cubic perovskite BiAlO₃ (Pm-3m, no. 221) by DFT (r2SCAN) (remark: doubtful: it includes the strain energy of another functional's geometry) → energy relative to the R3c structure 65.52 meV/atom
LiTaO3 (Cmcm) by AM05 → energy relative to the R3c structure 176.0 meV/atom